Computed values

Crystal & Space group & Case & Method & Remark & Result \\
\hline
SnSiGe₂ & R3m & biaxially strained by -3% in the (0001) plane & PBEsol & - & density of states within about 0.2 eV of the Fermi level 0.106 states/eV per atom; energy relative to the unstrained cell 20.75 meV/atom; mean in-plane stress, positive in tension -4.507 GPa \\
Ag₅BiF₈ & C2/m & - & HSE06 & - & computed band gap 3.31 eV \\
Y₃Zn₂In & P4/mmm & - & r2SCAN & without LO-TO splitting & highest zone-center phonon 154 cm-1 \\
ThSiSe & I4/mmm & - & HSE06 & - & density of states within about 0.4 eV of the Fermi level 0.126 states/eV per atom \\